First-principles data

r2SCAN gives a Zn atom (bonded to 3 O; 2.61 Å from the defect) at interstitial H (charge -1; as a hydroxyl; nearest metals Zn at 2.6 Å, In at 2.8 Å, Ga at 2.9 Å, Ga at 2.9 Å and In at 3.1 Å) in low-density amorphous structure of InGaZnO4 at 5.53 grams per cubic centimetre (remark: not checked against measurements; a learned potential made the glass; it may ionize in a larger cell; metals trap two of the electrons, and in HSE06 such forms are almost never as stable as charge +1; without the cell's charged background, about 0.2 eV higher per unit of positive charge; with the core hole its sign may differ) an initial-state Zn 1s core-level binding energy shift relative to the Zn average in the defect-free film of 0.16 eV and an initial-state ΔBE(Zn 1s) vs. the same atom without the defect of -0.88 eV. ωB97M-V/SMD//B3LYP-D4 gives the aqueous oxidation of the Ge-Si bond of Ge(SiH3)(OH)2-SiH3 (a cluster model of SiGe) by H2O2 (6 further explicit waters, etchant at 1 mol/L, multistep oxidation) (remark: this method missed its lab check; ωB97M-V's barriers for Ge and SiGe are far above those from measured etch rates) a ΔE‡_elec(gas) contribution to ΔG‡ (25 °C) of 27.6 kJ mol⁻¹, an implicit solvation term in ΔG‡ (25 °C) of -0.3 kJ mol⁻¹, a zero-point component ΔE_ZPE of the Gibbs activation energy at 25 °C of -2.6 kJ mol⁻¹, a thermal contribution to the activation enthalpy (excluding zero-point energy) at 25 °C of -3.2 kJ mol⁻¹ and a −TΔS contribution to ΔG‡ at 25 °C of 60.7 kJ mol⁻¹.